Computed values

PBEsol ΔSCF on r2SCAN+rVV10 geometries predicts that a surface Hf atom (bonded to 6 O, and to Co of the adsorbate; 1.6 Å below the adsorbate-free surface's top heavy atom) beside intact adsorbed CoCp(CO)2 on hydroxylated (-111) face of monoclinic-phase HfO2 bearing 2.3 terminal and 2.3 bridging OH groups per square nanometer (coverage 0.76 per nm²) (remark: its lab check passed, but had no case like this; its calibration, in a metal, may not carry over; a bond of the surface opens; less sure, as electrons probably drifted into a level that the hole pulls down; less sure for a transition metal in a compound) has a core-level Hf 4f7/2 binding energy (from the vacuum level of the adsorbate-free surface, calibrated to one measured line) of 21.03 eV.

PBEsol ΔSCF on r2SCAN+rVV10 geometries gives a Hf atom (in C2H8GaHfO3; bonded to 3 O, and to 2 O of the surface) of the adsorbed product of the step Hf-O-H* + GaMe3 → Hf-O-GaMe2* + CH4 (earlier: HfCl4 binds at O-H and loses Cl as HCl, then H2O replaces the grafted group's Cl with OH, releasing HCl (three times)) on SiO2(101) (α-cristobalite, single SiOH: 4.9 nm⁻²) (coverage 0.61 per nm²) (remark: its lab check passed, but had no case like this; its calibration, in a metal, may not carry over; the product may have lower forms; less sure for a transition metal in a compound) a core-level Hf 4f7/2 binding energy (from the vacuum level of the adsorbate-free surface, calibrated to one measured line) of 22.27 eV.